Computed values

Zr3N [P6322] was studied in r2SCAN+rVV10, where its computed bandgap equals 0.00 eV. HfZr2NbO8 [I4/mmm] was studied in TASK (remark: doubtful: a missing or small moment may come from starting with too little spin, or none), where its computed bandgap equals 0.00 eV. D022 niobium trialuminide (-1% biaxial strain in the (110) plane) was studied in revTPSS, where its computed bandgap equals 0.00 eV. Experimentally, unstrained NbAl3 (tI8 (Al3Ti type), I4/mmm) has a band gap of 0 eV (a metal, no gap). Within r²SCAN, SrMg2Au2Sn2 [R-3m] is found to have a computed bandgap of 0.00 eV. Within optPBE-vdW, TiTaO4 [P2/c] is found to have a computed bandgap of 0.00 eV. K2LiAg3V2O8 [P-4] was studied in HSE06, where its computed bandgap equals 3.17 eV. ordered Ba0.75Sr0.25Mg [P4/mmm] (+3% uniaxial strain along [001], other dimensions held) was studied in HSE06, where its computed bandgap equals 0.00 eV. Within HSE06, Cd4OS3 [Pmn21] (+3% uniaxial strain along [100]) is found to have a computed bandgap of 1.80 eV.